Computed values

Task: estimate the DFT (PBEsol) result for h-BN-like ZnS with 8.33% Cd substitution on the cation sublattice, layers constrained to be planar (fully relaxed Zn44Cd4S48 supercell, one special quasi-random structure) (remark: not checked against measurements).
Answer: cell length a 3.976 Å and c-axis lattice parameter 5.704 Å

Q: What does DFT (LDA) give for B3-type GaN with cation-site occupancies of 12.5% Mg and 12.5% Sn (fully relaxed Ga36Mg6Sn6N48 supercell, one special quasi-random structure) (remark: not checked against measurements)?
A: The cell length a is 4.535 Å.

Task: estimate the r²SCAN+rVV10 result for rock salt ZnO with Hf on 2.08% of the cation sites and compensating vacancies on 2.08% of the cation sites (stress-free, one quasi-random Zn46HfO48 cell) (remark: not checked against measurements).
Answer: cell length a 4.262 Å

Task: estimate the DFT (LDA) result for rutile-structured TiO2 with Ti-site co-substitution of 1 Y and 1 P per 16-f.u. supercell (most stable ordering identified (P1), optimized at zero stress, undistorted rutile axes labeled so that a ≤ b) (remark: not checked against measurements; the rutile cell can't hold a distortion that may lower it).
Answer: a-axis length 4.590 Å, b-axis length 4.604 Å, c-axis lattice constant 2.943 Å, formula-unit volume 31.09 Å³ and max. cell-angle deviation from 90° 0.6 °

Q: What does r²SCAN+rVV10 give for rutile-structured TiO2 with Ti-site co-substitution of 1 Lu and 1 Ta per 16-f.u. supercell (lowest-energy configuration found, relaxed to zero stress, space group Cm, parent rutile axes with a ≤ b) (remark: not checked against measurements; the rutile cell can't hold a distortion that may lower it)?
A: The a-axis length is 4.617 Å, the b-axis length is 4.617 Å, the c-axis lattice constant is 2.986 Å, the formula-unit volume is 31.82 Å³ and the max. cell-angle deviation from 90° is 0.3 °.

Task: estimate the r²SCAN+rVV10 result for rs-Zn0.67Mg0.33O with 8.33 cation% Ca (fully relaxed Zn28Mg16Ca4O48 supercell, one special quasi-random structure) (remark: not checked against measurements).
Answer: cell length a 4.283 Å

Q: What does hybrid DFT (HSE06) give for polar o-HfO2 with 6.25% of the cations replaced by Li and 4.69% of the O sites left vacant as compensation (fully relaxed Hf30Li2O61 supercell, one special quasi-random structure) (remark: not checked against measurements)?
A: The cell length a is 5.209 Å, the b-axis lattice constant is 5.044 Å and the c-axis lattice parameter is 5.090 Å.

Q: What does r²SCAN+rVV10 give for rock salt GaN with Li on 8.33% of the cation sites and Hf on 16.7% of the cation sites (stress-free, one quasi-random Ga36Hf8Li4N48 cell) (remark: not checked against measurements)?
A: The cell length a is 4.296 Å.

Q: What does r²SCAN+rVV10 give for Ge_Mg + V_Mg co-doped rocksalt MgO (2 and 2 per 16 f.u.) (lowest-energy config. found, stress = 0, SG P4mm, pseudocubic a ≤ b ≤ c) (remark: not checked against measurements)?
A: The a-axis length is 4.111 Å, the b-axis length is 4.204 Å, the c-axis lattice constant is 4.204 Å and the formula-unit volume is 18.17 Å³.

Q: What does DFT (PBEsol) give for Ca-doped zincblende AlN (12.5% cation substitution) with charge-compensating vacancies on 4.17% of the N sites (fully relaxed Al42Ca6N46 supercell, one special quasi-random structure) (remark: not checked against measurements)?
A: The cell length a is 4.475 Å.

Q: What does DFT (LDA) give for rock-salt Al0.67Sc0.33N co-doped with 8.33 at.% Ca and 8.33 at.% Hf (cation basis) (fully relaxed Al24Sc16Hf4Ca4N48 supercell, one special quasi-random structure) (remark: not checked against measurements)?
A: The cell length a is 4.292 Å.

Task: estimate the r²SCAN+rVV10 result for layered hexagonal AlN co-doped with 16.7 cat% Zn and 16.7 cat% Ti, held flat (on a wurtzite-phase (0001) template at +3% epitaxial strain, single quasirandom Al32Zn8Ti8N48 supercell) (remark: not checked against measurements).
Answer: cell length a 3.259 Å and c-axis lattice parameter 4.356 Å